First-principles data

Task: estimate the ωB97X-D3(BJ) result for the gas-phase addition MoOF4 + SiH4 → Mo(SiH3)(OH)F4 (remark: a species has a lower, rearranged form).
Answer: reaction entropy at 298 K and 1 bar -122.1 J/(mol K) and zero-point contribution to the reaction enthalpy 12.9 kJ/mol